Relaxed structures from a DFT study of Ni(CO)4 adsorbed on Ni-terminated δ-Ni2Si(100) (axes b < a < c) precovered with 5.7 CH3 per nm²

They can include metastable forms and reference structures, such as a clean host or a free molecule. Learned potentials proposed many of the starting structures, and made any amorphous part.

A slab (C10H18Ni49O4Si24), relaxed in rev-vdW-DF2 with the first 32 atoms held:
105
Lattice="10.2355 0 0 -0.551 10.2207 0 0 0 27.5" pbc="T T F"
Ni 0.311 1.679 6
Ni 7.85 4.234 6
Ni 5.154 6.789 6
Ni 2.457 9.344 6
Ni 4.737 0.949 6.646
Ni 2.041 3.504 6.646
Ni 9.58 6.059 6.646
Ni 6.883 8.614 6.646
Si 9.008 0.055 6.872
Si 6.311 2.61 6.872
Si 3.615 5.165 6.872
Si 0.918 7.72 6.872
Si 2.542 1.332 7.232
Si -0.155 3.887 7.232
Si 7.384 6.443 7.232
Si 4.687 8.998 7.232
Ni 8.507 2.226 7.459
Ni 5.81 4.782 7.459
Ni 3.114 7.337 7.459
Ni 0.417 9.892 7.459
Ni 6.777 0.401 8.104
Ni 4.081 2.956 8.104
Ni 1.384 5.511 8.104
Ni 8.923 8.067 8.104
Ni 0.762 2.154 8.508
Ni 8.3 4.709 8.508
Ni 5.604 7.264 8.508
Ni 2.907 9.819 8.508
Ni 9.268 0.329 9.154
Ni 6.571 2.884 9.154
Ni 3.874 5.439 9.154
Ni 1.178 7.994 9.154
Si 4.981 1.231 9.337
Si 7.149 8.873 9.346
Si 2.293 3.775 9.371
Si 9.829 6.331 9.366
Si 3.359 7.591 9.706
Si 8.747 2.477 9.778
Si 6.037 5.043 9.793
Si 0.667 10.136 9.792
Ni 4.93 9.261 9.887
Ni 2.771 1.583 9.988
Ni 0.091 4.156 9.962
Ni 7.609 6.684 10.006
Ni 7.187 0.828 10.531
Ni 9.36 8.504 10.547
Ni 4.493 3.425 10.552
Ni 1.873 6.029 10.669
Ni 0.393 1.767 10.971
Ni 7.919 4.296 10.977
Ni 5.062 6.839 11.052
Ni 2.512 9.243 11.052
Ni 4.647 0.926 11.568
Ni 2 3.547 11.631
Ni 9.577 6.043 11.619
Ni 6.825 8.544 11.58
Si 6.225 2.527 12.06
Si 8.358 10.174 12.058
Ni 8.471 2.167 12.173
Ni 5.803 4.755 12.221
Si 3.552 5.168 12.205
Si 0.914 7.684 12.169
Si 4.664 9.008 12.181
Ni 0.378 9.894 12.201
Si 2.506 1.405 12.383
Si -0.168 3.898 12.378
Si 7.435 6.427 12.412
Ni 3.186 7.38 12.771
Ni 6.712 0.402 12.916
Ni 4.073 2.994 12.926
Ni 8.912 8.096 12.929
Ni 1.341 5.565 13.079
C 1.912 0.552 14.022
H 8.675 2.113 13.979
C 9.362 3.013 13.973
H 6.015 4.79 14.098
C 6.746 5.645 14.054
H 0.551 9.989 14.067
H 2.806 0.075 14.445
H 0.017 2.66 14.51
C 3.906 7.698 14.471
H 8.842 3.762 14.578
H 7.641 5.287 14.581
H 6.284 6.463 14.617
H 1.561 1.356 14.684
C 6.589 0.709 14.834
C 0.828 5.486 14.836
C 8.558 8.19 14.841
C 3.898 2.927 14.858
H 6.724 1.77 15.087
Ni 2.35 6.748 15.091
O 4.824 8.125 15.074
H 7.484 8.241 15.052
H 5.617 0.361 15.201
H 4.056 1.895 15.198
H 2.905 3.281 15.169
H 9.045 9.097 15.231
H 7.395 0.099 15.271
H 4.673 3.573 15.298
H 8.992 7.296 15.313
O 0.083 5.119 15.665
C 1.498 8.049 16.007
C 3.262 5.801 16.329
O 1.107 8.83 16.755
O 3.808 5.371 17.242

A slab (C10H18Ni49O4Si24), relaxed in rev-vdW-DF2 with the first 32 atoms held:
105
Lattice="10.2355 0 0 -0.551 10.2207 0 0 0 27.5" pbc="T T F"
Ni 0.311 1.679 6
Ni 7.85 4.234 6
Ni 5.154 6.789 6
Ni 2.457 9.344 6
Ni 4.737 0.949 6.646
Ni 2.041 3.504 6.646
Ni 9.58 6.059 6.646
Ni 6.883 8.614 6.646
Si 9.008 0.055 6.872
Si 6.311 2.61 6.872
Si 3.615 5.165 6.872
Si 0.918 7.72 6.872
Si 2.542 1.332 7.232
Si -0.155 3.887 7.232
Si 7.384 6.443 7.232
Si 4.687 8.998 7.232
Ni 8.507 2.226 7.459
Ni 5.81 4.782 7.459
Ni 3.114 7.337 7.459
Ni 0.417 9.892 7.459
Ni 6.777 0.401 8.104
Ni 4.081 2.956 8.104
Ni 1.384 5.511 8.104
Ni 8.923 8.067 8.104
Ni 0.762 2.154 8.508
Ni 8.3 4.709 8.508
Ni 5.604 7.264 8.508
Ni 2.907 9.819 8.508
Ni 9.268 0.329 9.154
Ni 6.571 2.884 9.154
Ni 3.874 5.439 9.154
Ni 1.178 7.994 9.154
Si 4.981 1.232 9.338
Si 7.148 8.873 9.345
Si 2.292 3.776 9.371
Si 9.828 6.331 9.364
Si 3.36 7.592 9.703
Si 8.748 2.477 9.778
Si 6.036 5.043 9.794
Si 0.667 10.137 9.792
Ni 4.93 9.262 9.889
Ni 2.771 1.584 9.988
Ni 0.09 4.158 9.962
Ni 7.607 6.684 10.006
Ni 7.188 0.83 10.532
Ni 9.361 8.505 10.546
Ni 4.493 3.426 10.552
Ni 1.875 6.029 10.669
Ni 0.395 1.771 10.971
Ni 7.919 4.295 10.977
Ni 5.06 6.841 11.055
Ni 2.514 9.242 11.052
Ni 4.645 0.93 11.568
Ni 1.997 3.554 11.633
Ni 9.573 6.047 11.617
Ni 6.822 8.548 11.579
Si 6.226 2.53 12.056
Si 8.359 10.176 12.054
Ni 8.472 2.168 12.175
Ni 5.803 4.758 12.222
Si 3.552 5.173 12.209
Si 0.913 7.689 12.161
Si 4.661 9.009 12.183
Ni 0.379 9.897 12.199
Si 2.504 1.413 12.381
Si -0.172 3.902 12.379
Si 7.434 6.431 12.411
Ni 3.184 7.382 12.776
Ni 6.705 0.405 12.915
Ni 4.071 3.003 12.926
Ni 8.91 8.103 12.928
Ni 1.333 5.574 13.079
C 1.916 0.558 14.019
H 8.685 2.107 13.982
C 9.362 3.014 13.976
H 6.03 4.788 14.101
C 6.752 5.65 14.056
H 0.559 9.99 14.062
H 2.812 0.084 14.443
H 0.021 2.669 14.512
C 3.899 7.699 14.481
H 8.837 3.759 14.581
H 7.651 5.301 14.582
H 6.284 6.465 14.619
H 1.56 1.357 14.683
C 6.547 0.721 14.828
C 0.802 5.513 14.832
C 8.539 8.223 14.836
C 3.869 2.971 14.856
H 7.462 8.266 15.039
H 6.686 1.783 15.078
Ni 2.333 6.763 15.096
O 4.82 8.122 15.08
H 5.568 0.382 15.186
H 4.037 1.944 15.211
H 2.868 3.315 15.153
H 9.014 9.139 15.22
H 7.344 0.108 15.275
H 4.63 3.633 15.295
H 8.978 7.338 15.318
O 0.042 5.16 15.653
C 1.478 8.071 16.002
C 3.226 5.821 16.35
O 1.085 8.85 16.749
O 3.759 5.393 17.272

A slab (C10H18Ni49O4Si24), relaxed in rev-vdW-DF2 with the first 32 atoms held:
105
Lattice="10.2355 0 0 -0.551 10.2207 0 0 0 27.5" pbc="T T F"
Ni 0.311 1.679 6
Ni 7.85 4.234 6
Ni 5.154 6.789 6
Ni 2.457 9.344 6
Ni 4.737 0.949 6.646
Ni 2.041 3.504 6.646
Ni 9.58 6.059 6.646
Ni 6.883 8.614 6.646
Si 9.008 0.055 6.872
Si 6.311 2.61 6.872
Si 3.615 5.165 6.872
Si 0.918 7.72 6.872
Si 2.542 1.332 7.232
Si -0.155 3.887 7.232
Si 7.384 6.443 7.232
Si 4.687 8.998 7.232
Ni 8.507 2.226 7.459
Ni 5.81 4.782 7.459
Ni 3.114 7.337 7.459
Ni 0.417 9.892 7.459
Ni 6.777 0.401 8.104
Ni 4.081 2.956 8.104
Ni 1.384 5.511 8.104
Ni 8.923 8.067 8.104
Ni 0.762 2.154 8.508
Ni 8.3 4.709 8.508
Ni 5.604 7.264 8.508
Ni 2.907 9.819 8.508
Ni 9.268 0.329 9.154
Ni 6.571 2.884 9.154
Ni 3.874 5.439 9.154
Ni 1.178 7.994 9.154
Si 4.98 1.221 9.289
Si 2.287 3.775 9.345
Si 9.837 6.318 9.319
Si 7.138 8.874 9.295
Si 3.37 7.609 9.718
Si 8.765 2.497 9.765
Si 6.025 5.037 9.796
Si 0.669 10.125 9.783
Ni 2.772 1.584 9.95
Ni 7.623 6.687 9.928
Ni 4.926 9.256 9.905
Ni 0.094 4.152 9.991
Ni 7.191 0.839 10.492
Ni 4.473 3.409 10.534
Ni 9.356 8.493 10.523
Ni 1.883 6.038 10.653
Ni 0.412 1.703 11.012
Ni 7.867 4.33 11.016
Ni 5.082 6.786 11.103
Ni 2.447 9.264 11.134
Ni 4.658 0.924 11.501
Ni 6.842 8.538 11.511
Ni 2.032 3.503 11.602
Ni 9.592 6.067 11.559
Si 6.247 2.521 11.948
Si 8.362 10.191 11.934
Ni 8.476 2.176 12.122
Si 3.542 5.158 12.144
Si 0.943 7.677 12.166
Si 4.662 8.993 12.203
Si 7.378 6.408 12.305
Si 2.508 1.319 12.36
Si -0.151 3.899 12.364
Ni 5.774 4.721 12.351
Ni 0.322 9.851 12.366
Ni 3.207 7.352 12.831
Ni 6.72 0.357 12.858
Ni 8.935 8.09 12.924
Ni 4.168 2.998 12.965
Ni 1.339 5.544 13.057
H 8.616 2.151 13.923
C 9.291 3.061 13.942
C 7.753 6.711 14.209
C 2.904 1.526 14.258
H 6.096 4.785 14.268
C -0.263 9.811 14.301
C 5.35 3.957 14.357
H 0.013 0.637 14.48
H 8.719 3.82 14.485
C 3.969 7.525 14.521
H 3.255 0.546 14.616
H 3.69 2.247 14.614
H -0.088 2.737 14.55
H 8.04 5.735 14.621
H 8.602 7.362 14.575
H 6.848 7.093 14.694
C 6.64 0.384 14.803
H 1.987 1.824 14.784
C 0.759 5.492 14.79
H 9.183 9.222 14.801
H 0.687 9.57 14.786
H 5.877 3.13 14.853
H 4.561 4.364 15
Ni 2.357 6.621 15.138
H 5.606 0.352 15.175
H 7.125 1.309 15.153
O 4.899 7.849 15.162
H 6.634 9.733 15.191
O -0.025 5.172 15.605
C 1.614 7.868 16.208
C 3.073 5.487 16.345
O 1.281 8.526 17.092
O 3.356 4.862 17.268

A slab (C10H18Ni49O4Si24), relaxed in rev-vdW-DF2 with the first 32 atoms held:
105
Lattice="10.2355 0 0 -0.551 10.2207 0 0 0 27.5" pbc="T T F"
Ni 0.311 1.679 6
Ni 7.85 4.234 6
Ni 5.154 6.789 6
Ni 2.457 9.344 6
Ni 4.737 0.949 6.646
Ni 2.041 3.504 6.646
Ni 9.58 6.059 6.646
Ni 6.883 8.614 6.646
Si 9.008 0.055 6.872
Si 6.311 2.61 6.872
Si 3.615 5.165 6.872
Si 0.918 7.72 6.872
Si 2.542 1.332 7.232
Si -0.155 3.887 7.232
Si 7.384 6.443 7.232
Si 4.687 8.998 7.232
Ni 8.507 2.226 7.459
Ni 5.81 4.782 7.459
Ni 3.114 7.337 7.459
Ni 0.417 9.892 7.459
Ni 6.777 0.401 8.104
Ni 4.081 2.956 8.104
Ni 1.384 5.511 8.104
Ni 8.923 8.067 8.104
Ni 0.762 2.154 8.508
Ni 8.3 4.709 8.508
Ni 5.604 7.264 8.508
Ni 2.907 9.819 8.508
Ni 9.268 0.329 9.154
Ni 6.571 2.884 9.154
Ni 3.874 5.439 9.154
Ni 1.178 7.994 9.154
Si 4.981 1.22 9.284
Si 2.285 3.778 9.343
Si 9.838 6.316 9.321
Si 7.137 8.873 9.288
Si 3.371 7.608 9.717
Si 8.764 2.496 9.767
Si 6.027 5.035 9.8
Si 0.666 10.12 9.804
Ni 2.772 1.586 9.934
Ni 7.623 6.686 9.93
Ni 4.927 9.257 9.901
Ni 0.091 4.149 9.997
Ni 7.192 0.844 10.494
Ni 4.473 3.406 10.53
Ni 9.349 8.485 10.522
Ni 1.883 6.037 10.65
Ni 0.412 1.709 11.013
Ni 7.874 4.325 11.023
Ni 5.087 6.788 11.096
Ni 2.465 9.261 11.13
Ni 4.659 0.932 11.494
Ni 6.847 8.536 11.501
Ni 2.035 3.516 11.601
Ni 9.587 6.073 11.561
Si 8.362 10.194 11.919
Si 6.252 2.524 11.951
Ni 8.48 2.175 12.141
Si 3.543 5.16 12.145
Si 0.945 7.68 12.15
Si 4.669 8.996 12.199
Si 2.512 1.335 12.338
Ni 5.774 4.721 12.339
Si 7.383 6.41 12.312
Ni 0.345 9.867 12.345
Si -0.144 3.903 12.382
Ni 3.216 7.353 12.823
Ni 6.711 0.356 12.855
Ni 8.963 8.151 12.945
Ni 4.171 3.003 12.966
Ni 1.336 5.562 13.062
H 8.648 2.133 13.942
C 9.337 3.032 13.966
C 2.882 1.519 14.246
C 7.717 6.691 14.203
H 0.776 0.045 14.28
H 6.1 4.772 14.273
C 5.346 3.955 14.363
C 9.7 9.453 14.353
H -0.031 2.672 14.537
H 8.794 3.785 14.546
C 4.003 7.495 14.5
H 3.201 0.531 14.61
H 3.693 2.215 14.603
H 8.078 5.743 14.621
H 8.484 7.433 14.565
H 6.786 7.008 14.685
C 6.583 0.374 14.795
H 1.976 1.853 14.772
C 0.744 5.555 14.791
H 8.796 9.92 14.767
H 5.865 3.123 14.86
H 4.558 4.368 15.005
Ni 2.373 6.646 15.136
O 4.938 7.803 15.143
H -0.117 8.728 15.062
H 5.543 0.362 15.152
H 7.079 1.292 15.152
H 6.551 9.711 15.192
O -0.051 5.267 15.607
C 1.83 8.05 16.129
C 3.035 5.493 16.353
O 1.751 8.896 16.907
O 3.304 4.856 17.273

A slab (C10H18Ni49O4Si24), relaxed in rev-vdW-DF2 with the first 32 atoms held:
105
Lattice="10.2355 0 0 -0.551 10.2207 0 0 0 27.5" pbc="T T F"
Ni 0.311 1.679 6
Ni 7.85 4.234 6
Ni 5.154 6.789 6
Ni 2.457 9.344 6
Ni 4.737 0.949 6.646
Ni 2.041 3.504 6.646
Ni 9.58 6.059 6.646
Ni 6.883 8.614 6.646
Si 9.008 0.055 6.872
Si 6.311 2.61 6.872
Si 3.615 5.165 6.872
Si 0.918 7.72 6.872
Si 2.542 1.332 7.232
Si -0.155 3.887 7.232
Si 7.384 6.443 7.232
Si 4.687 8.998 7.232
Ni 8.507 2.226 7.459
Ni 5.81 4.782 7.459
Ni 3.114 7.337 7.459
Ni 0.417 9.892 7.459
Ni 6.777 0.401 8.104
Ni 4.081 2.956 8.104
Ni 1.384 5.511 8.104
Ni 8.923 8.067 8.104
Ni 0.762 2.154 8.508
Ni 8.3 4.709 8.508
Ni 5.604 7.264 8.508
Ni 2.907 9.819 8.508
Ni 9.268 0.329 9.154
Ni 6.571 2.884 9.154
Ni 3.874 5.439 9.154
Ni 1.178 7.994 9.154
Si 4.99 1.215 9.321
Si 2.288 3.765 9.316
Si 9.823 6.315 9.32
Si 7.13 8.876 9.315
Si 8.75 2.476 9.792
Si 6.045 5.038 9.792
Si 3.358 7.612 9.758
Si 0.678 10.151 9.757
Ni 2.79 1.597 9.952
Ni 0.077 4.133 9.96
Ni 7.618 6.688 9.956
Ni 4.938 9.26 9.954
Ni 1.817 5.962 10.512
Ni 9.349 8.522 10.513
Ni 7.194 0.873 10.556
Ni 4.527 3.399 10.556
Ni 0.382 1.676 11.04
Ni 7.923 4.314 10.984
Ni 5.149 6.86 11.04
Ni 2.468 9.357 11.1
Ni 4.706 0.914 11.544
Ni 1.996 3.511 11.562
Ni 9.58 6.059 11.591
Ni 6.893 8.572 11.56
Si 8.965 0.027 11.974
Si 3.587 5.12 11.979
Si 0.9 7.702 11.956
Si 6.242 2.539 12.097
Ni 8.482 2.227 12.236
Ni 5.808 4.757 12.237
Si 2.494 1.322 12.323
Si 4.685 8.951 12.33
Si -0.134 3.949 12.379
Si 7.445 6.466 12.37
Ni 3.095 7.298 12.415
Ni 0.377 9.868 12.417
Ni 6.776 0.371 12.882
Ni 4.048 2.952 12.883
Ni 1.457 5.595 12.922
Ni 9 8.144 12.923
H 8.652 2.395 14.082
C 9.464 3.191 14.059
H 5.951 4.963 14.078
C 6.719 5.802 14.054
C 2.924 1.746 14.229
C 5.103 9.411 14.239
C 2.587 6.665 14.318
C -0.233 9.328 14.321
H 6.378 0.023 14.571
H 3.7 2.533 14.559
H 0.085 2.735 14.573
H 6.228 6.648 14.554
H 10.153 0.038 14.748
H 3.269 0.811 14.691
H 1.988 2.069 14.702
H 9.059 4.016 14.662
H 7.559 5.436 14.66
H 1.782 5.93 14.678
H 3.527 6.287 14.744
H 5.495 8.502 14.711
H 9.278 8.512 14.681
H 4.147 9.684 14.705
H 2.311 7.618 14.794
H 0.723 9.072 14.8
O 6.474 2.607 16.098
C 5.733 3.29 16.646
O 1.776 3.944 16.783
C 2.876 4.094 17.071
O 5.284 7.205 17.225
C 5.023 6.095 17.347
Ni 4.596 4.351 17.579
C 4.752 3.94 19.335
O 4.85 3.684 20.449

A slab (C6H18Ni48Si24), relaxed in rev-vdW-DF2 with the first 32 atoms held:
96
Lattice="10.2355 0 0 -0.551 10.2207 0 0 0 27.5" pbc="T T F"
Ni 0.311 1.679 6
Ni 7.85 4.234 6
Ni 5.154 6.789 6
Ni 2.457 9.344 6
Ni 4.737 0.949 6.646
Ni 2.041 3.504 6.646
Ni 9.58 6.059 6.646
Ni 6.883 8.614 6.646
Si 9.008 0.055 6.872
Si 6.311 2.61 6.872
Si 3.615 5.165 6.872
Si 0.918 7.72 6.872
Si 2.542 1.332 7.232
Si -0.155 3.887 7.232
Si 7.384 6.443 7.232
Si 4.687 8.998 7.232
Ni 8.507 2.226 7.459
Ni 5.81 4.782 7.459
Ni 3.114 7.337 7.459
Ni 0.417 9.892 7.459
Ni 6.777 0.401 8.104
Ni 4.081 2.956 8.104
Ni 1.384 5.511 8.104
Ni 8.923 8.067 8.104
Ni 0.762 2.154 8.508
Ni 8.3 4.709 8.508
Ni 5.604 7.264 8.508
Ni 2.907 9.819 8.508
Ni 9.268 0.329 9.154
Ni 6.571 2.884 9.154
Ni 3.874 5.439 9.154
Ni 1.178 7.994 9.154
Si 4.983 1.219 9.286
Si 2.282 3.771 9.327
Si 9.833 6.315 9.326
Si 7.139 8.874 9.286
Si 8.748 2.481 9.79
Si 6.04 5.023 9.788
Si 3.363 7.6 9.784
Si 0.646 10.134 9.788
Ni 2.776 1.586 9.926
Ni 7.625 6.69 9.926
Ni 4.933 9.256 9.908
Ni 0.072 4.127 9.986
Ni 7.198 0.845 10.535
Ni 4.479 3.417 10.542
Ni 1.807 5.958 10.494
Ni 9.361 8.49 10.542
Ni 0.385 1.702 11.034
Ni 7.869 4.308 11.035
Ni 5.227 6.78 11.077
Ni 2.444 9.417 11.077
Ni 4.698 0.948 11.498
Ni 6.884 8.574 11.499
Ni 2.046 3.474 11.579
Ni 9.549 6.063 11.579
Si 8.92 0.005 12.017
Si 6.266 2.52 12.017
Si 3.575 5.129 12.101
Si 0.884 7.679 12.101
Ni 8.488 2.207 12.231
Ni 3.118 7.342 12.203
Si 4.689 8.999 12.222
Si 2.528 1.33 12.332
Si 7.383 6.428 12.332
Si -0.126 3.918 12.379
Ni 5.794 4.71 12.373
Ni 0.346 9.872 12.372
Ni 1.42 5.549 12.814
Ni 6.727 0.348 12.921
Ni 4.174 3.003 12.995
Ni 8.966 8.162 12.995
H 8.651 2.377 14.084
C 9.43 3.2 14.064
C 2.906 1.476 14.244
C 7.51 6.812 14.244
H 0.457 10.05 14.349
C 5.213 4.014 14.446
H 5.958 4.836 14.351
C -0.319 9.258 14.445
H 3.243 0.482 14.576
H 3.706 2.176 14.61
H 0.052 2.792 14.618
H 8.976 4.033 14.618
H 6.502 7.101 14.578
H 8.174 7.643 14.611
H 1.994 1.78 14.776
H 7.859 5.915 14.775
C 6.618 0.235 14.865
H 5.728 3.207 14.989
H 4.392 4.437 15.046
H 0.151 8.464 15.047
H 9.08 9.726 14.987
H 5.596 0.441 15.216
H 6.369 9.457 15.215
H 7.305 0.989 15.285
